| Crystal | Symmetry | Case | Theory | Result |
|---|---|---|---|---|
| AlNbO4 | P-4m2, #115 | - | MACE-MPA-0 (machine-learned potential) | volume 10.2 Å³ per atom |
| Ag2CuBr3 | P-3m1 | - | DFT (PBEsol) | volume 21.3 Å³ per atom |
| BiSbSeTe2 | - | freestanding sheet, +4.5% uniaxial strain in its plane, at right angles to a shortest lattice vector | DFT (PBEsol) | hole mass (harmonic mean over directions) 0.386 m_e; energy relative to the unstrained cell 11.12 meV/atom; uniaxial stress, positive in tension 2.650 N/m |
| Mg2CdZnS4 | P3m1, #156 | on the lattice of Mg2CdZnSe4 | r2SCAN meta-GGA | electron effective mass 0.22 electron masses |